Simulation summary

Crystal  Symmetry  Case  Functional  Remark  Average DOS within approximately ±0.4 eV of the Fermi level [states/eV per atom]
AuBF₅  P4/n  -  HSE06+D3(BJ)  doubtful: differences from other cells or methods may come from unequal k-meshes, smearings or other settings  0.093
Ba5SrLa2Cd8  I4/mmm  on the lattice of Ba5SrLa2In8  r2SCAN+SOC  -  0.844